LuC (Fm-3m, cubic)
functional: DFT-r2SCAN
current spin polarization (I_maj − I_min)/(I_maj + I_min): 0.00 %
lowest Drude plasma frequency in any crystal direction: 7.16 eV
free-carrier plasma frequency along the direction where it is highest: 7.16 eV
ρλ: 6.4 10⁻¹⁶ Ω m²
ρλ along the best axis: 6.4 10⁻¹⁶ Ω m²
worst-axis ρλ product: 6.4 10⁻¹⁶ Ω m²